First-principles data

formula  space group  case  method  result
trigonal Hf5NbC3  P31m, #157  -  optB86b-vdW  formation energy -0.67 eV/atom
ilmenite CdSnO3  R-3, #148  +1% [11-20] uniaxial strain  PET-OMAD-S+D3(BJ) (machine-learned potential)  energy relative to the unstrained cell 0.654 meV/atom; uniaxial stress, positive in tension 1.663 GPa
monoclinic InNbS3  P21/m, #11  +0.5% biaxial strain parallel to (100)  r2SCAN+D3(BJ)  lattice constant a 7.710 Å; lattice constant b 3.369 Å; lattice constant c 8.147 Å; density 5.123 g/cm³; mean distance to the nearest neighbour 2.622 Å; shortest distance from Nb to its first shell of neighbours 2.532 Å
tetragonal CeCoGeH  P4/nmm, #129  -0.8% biaxial strain parallel to (110)  r2SCAN  energy relative to the unstrained cell 1.512 meV/atom; mean in-plane stress, positive in tension -1.738 GPa